Computed values

Within PBE, TiNbCo₆ [P4/mmm, tetragonal] (remark: doubtful: it includes the strain energy of another functional's geometry) is found to have a formation energy of -0.17 eV/atom. Within PBE, Lu₂ScAl₉ [P-3m1, trigonal] is found to have a formation energy of -0.42 eV/atom. niobium monophosphide (NbP) [P-6m2, hexagonal] was studied in LDA (remark: doubtful: it includes the strain energy of another functional's geometry), where its formation energy equals -1.09 eV/atom. Ag2ZnSiSe4 [I-4] was studied in optB88-vdW, where its formation energy equals -0.36 eV/atom. Within LDA, ceric oxide (CeO₂) [P4₂/mnm, tetragonal] is found to have a formation energy of -3.62 eV/atom. Experimentally, CeO2 (cerianite, Fm-3m) has a formation enthalpy of -1088.7 kJ/mol (298.15 K). Mg₃Pb₃Zn₂S₈ [C2/m, monoclinic] was studied in LDA (remark: doubtful: it includes the strain energy of another functional's geometry), where its formation energy equals -0.91 eV/atom. moschelite (HgI) [I4/mmm] was studied in SevenNet-0+D3(BJ) (machine-learned potential), where its formation energy equals -0.47 eV/atom. In the lab, it shows a formation enthalpy of -121.34 kJ/mol for Hg2I2, or -0.3144 eV/atom (298 K). ordered In₀.₂₅Ga₀.₇₅Sb [R3m, rhombohedral] was studied in PBE, where its formation energy equals -0.13 eV/atom. Within PBEsol, L12 NbRh₃ is found to have a formation energy of -0.55 eV/atom. Ti₂Ta₂NbIr₅ [P4/mmm, tetragonal] was studied in SevenNet-0 (machine-learned potential), where its formation energy equals -0.68 eV/atom. double perovskite Ba₂CaTeO₆ was studied in PBEsol, where its formation energy equals -2.50 eV/atom. ZnSnS₂ [Pm, monoclinic] was studied in PBEsol, where its formation energy equals -0.50 eV/atom. MoSSe [P-6m2, hexagonal] was studied in optB88-vdW, where its formation energy equals -0.84 eV/atom. Within PET-OMat-S (machine-learned potential), Ag₅In₄Sn [Cm, monoclinic] (remark: doubtful: it relaxed to a cell whose proportions differ from the given one's by over 8%) is found to have a formation energy of 0.00 eV/atom. Ag₂In₂Bi [Cm, monoclinic] was studied in PET-OMAD-S (machine-learned potential) (remark: doubtful: it relaxed to a cell whose proportions differ from the given one's by over 8%), where its formation energy equals 0.06 eV/atom. Within MACE-MPA-0 (machine-learned potential), Cu₂CdHfO₄ [P-3m1, trigonal] is found to have a formation energy of -1.57 eV/atom.